Calculated properties

spinel MgV2O4 (space group Fd-3m), +3% biaxial strain in the (001) plane, other dimensions held; MACE-MPA-0 (machine-learned potential) (remark: not the ground state; without LO-TO splitting); top zone-centre optical mode 530 1/cm
TaRh4Al5 (space group P4/mmm), on the lattice of TaNi4Al5; DFT (PBEsol); bulk resistivity at room temperature 9 μΩ-cm
Mg3ZnSeTe3 (space group Cm); MACE-MPA-0 (machine-learned potential); minimum optical phonon frequency ω_min at the Γ point (imaginary modes negative) 40.98 1/cm
Ag2B2SSe3 (space group C2); r2SCAN meta-GGA; εs 10